Computed values

formula; symmetry; system; functional; remark; result
InGaZnO4; P2/m; P on O's site, with its cations ordered, on the O site with 2 Ga + 2 Zn neighbours at a mean 2.03 Å, net spin 1 μB at charge +2 and 0 μB at charge +1; DD-r2SCAN + one-dimensional multiphonon theory with HSE06 coupling; "one charge is never the lowest (negative U); other routes probably dominate; such values missed their lab check badly, and real capture can be far faster"; direct nonradiative multiphonon electron capture cross section at T = 300 K, initial charge state +2 1.8e-18 cm²
methyl-terminated amorphous SiO2 with residual OH (2.8 Si-CH3 and 1.4 OH per nm²), a model of SiOCH; -; "reaction O-H* + Ru(acac)3 → O-Ru(acac)2* + Hacac (Ru(acac)3 = tris(acetylacetonato)ruthenium) at a full inhibitor layer of (dimethylamino)trimethylsilane (bound by SiMe3(NMe2) + H* → SiC3H9* + C2H7N; 0.7 per nm²), slab cell with a surface area of 1.45 nm²"; rev-vdW-DF2//r2SCAN+rVV10; "not checked against measurements; an unconfirmed saddle; crowded by its periodic images; one patch of a glass that a learned potential made; the slab may have a lower form"; transition-state energy relative to the adsorbed state 1.87 eV
Nb; Im-3m, cubic; free-standing 1.34 nm diameter [110] nanowire, 36 atoms per period; r²SCAN; magnetic here, unlike the bulk, perhaps spuriously; "average bond length change upon relaxation from the ideal cut -2.1 %; maximum internuclear distance across the wire 12.1 Å"
interstitial Ni in amorphous Al2O3; -; charge state q = -1, lowest-energy site per supercell, averaged over supercells; r²SCAN; "this method missed its lab check; a learned potential made the glass"; d_min(Ni–X), X = any neighbouring atom 2.00 Å
dissociation of adsorbed AlH2Cl into adsorbed AlHCl and an adsorbed H atom on Al-terminated γ-TiAl(110); -; -; optB88-vdW//rev-vdW-DF2; "the same calculation in rev-vdW-DF2 missed its lab check; a bond is so stretched that an adsorbate may be little more than its pieces"; reaction barrier measured from the adsorbed reactant 0.16 eV
pristine W(110) compared with an amorphous Si3N4 surface carrying 4.3 NH2 and 4.3 NH groups per nm²; -; "initial uptake of tetraisopropoxohafnium after the inhibitor aniline (100 Pa; a layer with a one-molecule gap in each cell wherever it stays), 10 Pa precursor partial pressure"; transition-state theory on rev-vdW-DF2//r2SCAN+rVV10 (no better than guessing on published processes); "this method missed its lab check on sticking probabilities; first steps on ideal surfaces, not a film's selectivity; one patch of a glass that a learned potential made; the slab has a lower form; this approach missed its lab check on selectivity; uptake on W(110) may be too high"; "log10 of the uptake rate ratio of W(110) to Si3N4 at 150 °C 0.1; log10 of the uptake rate ratio of W(110) to Si3N4 at 250 °C 1.6; log10 of the uptake rate ratio of W(110) to Si3N4 at 350 °C 2.9"
TaC; Fm-3m, cubic; dissolved Mn, chemical-potential range limited by precipitation of the pure elements or by vacancies forming spontaneously, without other compounds as competing phases; RPBE on r2SCAN geometries; not checked against measurements; "equilibrium activation energy for diffusion by the interstitial mechanism, relative to its most stable site (Ta-rich limit) 6.25 eV; equilibrium activation energy for diffusion by the interstitial mechanism, relative to its most stable site (C-rich limit) 6.67 eV"
amorphous In-Zn-O with In:Zn = 1:2; -; "Zn atom (bonded to 4 O; 3.15 Å from the defect) at interstitial H (charge -1; as H on metal; nearest metals In at 1.9 Å, In at 1.9 Å, In at 3.1 Å, Zn at 3.1 Å and Zn at 3.2 Å)"; r²SCAN; "not checked against measurements; a learned potential made the glass; usually not the lowest form at this charge; without the cell's charged background, about 0.2 eV higher per unit of positive charge; with the core hole its sign may differ"; "ΔEB(Zn 1s, initial state) with respect to the pristine-film Zn average 0.37 eV; ΔEB(Zn 1s, initial state) with respect to the same site in the defect-free cell -0.03 eV"
Pca2₁ ZrO2 with Ga on 6.25% and Ta on 6.25% of the cation sites; -; zero stress, single Zr28Ga2Ta2O64 SQS, single domain, axis 1 ∥ long axis, axis 3 ∥ P (fluorite reference); PBEsol; not checked against measurements; "33 component of the piezoelectric stress tensor e -1.74 C m⁻²; 31 component of the piezoelectric stress tensor e -2.24 C m⁻²; 32 component of the piezoelectric stress tensor e -2.04 C m⁻²; 15 component of the piezoelectric stress tensor e -0.35 C m⁻²; 24 component of the piezoelectric stress tensor e 0.91 C m⁻²"
the gas-phase reaction CuF → Cu + F; -; -; r2SCAN+rVV10//PBE0-D3(BJ); -; heat of reaction, ΔH, at 298 K 417.8 kJ/mol
H interstitial in amorphous In-Ga-O (In:Ga = 1:2); -; independent structural model 6 with 180 atoms; r²SCAN; "a learned potential made the glass; not checked against measurements"; "mean energy over all O sites relative to the most stable form found, charge +1 0.80 eV; standard deviation of the energy distribution over all O sites, +1 charge state 0.35 eV"
clean ruthenium (0001) surface; -; "reaction Ru(EtCp)2 → C14H17Ru* + H* (by C-H scission; Ru(EtCp)2 = bis(ethylcyclopentadienyl)ruthenium) at a full inhibitor layer of benzotriazole (bound by benzotriazole → C6H5N3*; 1.9 per nm²), less one molecule per cell,, slab cell with a surface area of 1.57 nm²"; r2SCAN+rVV10; -; "r‡(C–H) for the reacting atoms 1.41 Å; r‡(H–Ru) for the reacting atoms 1.67 Å; r‡(C–Ru) for the reacting atoms 2.12 Å"